Computed values

## V5Ge3 (I4/mcm), As as a dilute alloying solute
r2SCAN results
remark: it replaces Ge
solution energy E_sol at solute saturation: 0.04 eV
ΔV on adding the solute: -0.6 Å³ per solute atom

## ZnSnAsP (I212121)
r²SCAN with HSE06 band edges results
p-type pinning energy E_pin(p) − E_VBM: -0.11 eV
n-type doping limit below the CBM: -0.06 eV

## NbIrSi (Pnma), (001) surface, ending in Nb over Si
r2SCAN results
surface relaxation Δz of the outer Nb atoms (relative to the slab center, outward positive): -0.18 Å

## high-pressure delta-V2O5, (100) surface, top layer O, then V
r2SCAN results
surface relaxation Δz of the outer O atoms (relative to the slab center, outward positive): 0.38 Å

## gamma-Ba4Ta2O9 (P63/m), F substituting for O (FO), lattice site 6h, frac. coords 0.47 0.05 0.25, in the growth limit where the defect forms most readily
r²SCAN with HSE06 band edges results
formation energy at the VBM for charge state +1: -3.15 eV
formation energy at the VBM for charge state 0: 1.28 eV
formation energy at the VBM for charge state -1: 6.62 eV

## 4H-SiC (P63mc), N substituting for C (NC), Wyckoff 2b, x = 1/3, y = 2/3, z = 0.44, at the chemical potential limit most favourable to the defect
r²SCAN with HSE06 band edges results
remark: further charges may be stable
formation energy with the Fermi level at midgap: 0.27 eV

## L12 ZrIr3, (111) surface, top layer ZrIr3, then ZrIr3
r2SCAN results
surface relaxation Δz of the outer Zr atoms (relative to the slab center, outward positive): -0.01 Å
surface relaxation Δz of the outer Ir atoms (relative to the slab center, outward positive): -0.09 Å

## MgSnN2 (Pna21), Al on Mg's site
r²SCAN with HSE06 band edges results
(+1/0) donor level above the valence band: 2.24 eV
(+1/0) donor level below the conduction band: 0.03 eV

## Sn2IF3 (Cmcm), (172) surface, top layer Sn0.5I0.5 (out of Sn2IF3), then Sn1.5I0.5F3 (out of Sn2IF3) and Sn2IF3
r2SCAN results
directionally averaged tensile surface stress: 0.0 N/m

## ScVO2(SeO3)2 (P21/c), vanadium-on-Sc antisite
HSE06 results
remark: further charges may be stable
(+2/+1) double donor level above the valence band: 0.28 eV
(+2/+1) double donor level below the conduction band: 3.68 eV
(+1/0) donor level above the valence band: 1.61 eV
(+1/0) donor level below the conduction band: 2.35 eV
(0/-1) acceptor level above the valence band: 2.69 eV
(0/-1) acceptor level below the conduction band: 1.26 eV

## ZnMnCl4 (P2/m)
HSE06 results
calculated monolayer band gap: 4.89 eV

## AgCd2InS4 (I-42m), Ag-site vacancy (VAg)
DD-RSH-CAM results
remark: further charges may be stable
(+1/-1) transition level above the valence band: 0.53 eV
(+1/-1) transition level below the conduction band: 1.77 eV

## Ag2P2O7 (C2/m), (11-1) surface, top layer O, then O, from the bulk band edges
HSE06 results
EA: 6.43 eV

## huntite-type HoAl3(BO3)4, Si substituting for Al (SiAl)
r²SCAN with HSE06 band edges results
number of unpaired electrons (q = +1): 0.00
number of unpaired electrons (q = 0): 1
number of unpaired electrons (q = -1): 0.00

## wurtzite-derived Mg2SbN3, Li substituting for Mg (LiMg), reservoirs: phases into which the host would decompose
r²SCAN with HSE06 band edges results
remark: further charges may be stable
formation energy with the Fermi level at midgap: 2.06 eV

## YRuGa3 (Pm-3m), (111) surface, top layer 3 Ga, then Ga
r2SCAN results
workfunction: 4.38 eV